Computed values

r2SCAN+rVV10 run on CaPdCl6 (calcium palladium chloride) (P-31c, trigonal) finished: calculated monolayer bandgap Eg = 2.04 eV, calculated minimum direct band gap of the monolayer = 2.05 eV
r2SCAN+rVV10 run on Sn5Te6 (C2/m), (001) surface, ending in half a plane of Sn over 3 Te finished: work function = 4.54 eV
RPA+ on HSE06's orbitals run on Ge, Sb migration by the interstitial mechanism, diamond-cubic, charge +1 (remark: The program warned of gap_may_close) finished: three-dimensional diffusion barrier = 0.83 eV
r2SCAN with HSE06 band edges run on Sm2Ti2O5S2 (I4/mmm), Mg on Sm's site (remark: further charges may be stable) finished: number of unpaired spins in the 0 charge state (4f electrons not counted) = 1, number of unpaired spins in the -1 charge state (4f electrons not counted) = 0.00
r²SCAN run on huntite-type YSc3(BO3)4 (11-23) surface, O-terminated, with 2 O and B beneath and, on the other side, O-terminated, with 3 O beneath finished: surface energy γ̄ (mean of top and bottom surfaces) = 1.11 J/m², filled surface-state position with respect to the VB maximum = 0.87 eV, bulk CBM minus lowest unoccupied surface-state energy = 0.39 eV, mean tensile surface stress averaged over in-plane directions = 1.0 N/m
r²SCAN run on AlN (P63mc), C migration by the vacancy mechanism, wurtzite, on N's site, paired with a vacancy of N, charge 0 finished: migration energy barrier Em parallel to the (0 0 1) plane = 4.95 eV, maximum saddle-point energy of jumps in which the solute moves = 4.47 eV, upper bound on the 3D migration barrier = 5.10 eV
r²SCAN run on KNO2 (Cm, monoclinic), neutral N vacancy defect (Vac_N), N-rich growth conditions finished: formation energy = 1.32 eV
r2SCAN+rVV10 run on TeSe2 (R-3m), (10-110) surface, ending in Se over Se, Te and Se finished: calculated surface band gap = 0.23 eV
r²SCAN run on MoFeP (Pnma) finished: NN Fe–P separation = 2.20 angstrom, NN Mo–P separation = 2.43 angstrom
HSE run on Ba3SrIrO6 (R-3c), (10-11) surface, ending in Ba over O, from the bulk band edges finished: E_vac − E_CBM = 2.27 eV
r²SCAN run on kagome Fe3Sn2 (R-3m, rhombohedral), neutral Sn vacancy defect (Vac_Sn), 6c position, (x, y, z) = (0, 0, 0.33), tin-rich environment finished: defect formation energy (no ionic relaxation) = 2.23 eV, total magnetic moment change ΔM = 1.1 μ_B
r²SCAN run on TbIrSi3 (terbium iridium silicide) (I4mm, tetragonal), (101) surface, terminated by half a layer of Tb, with Si beneath finished: work function = 3.46 eV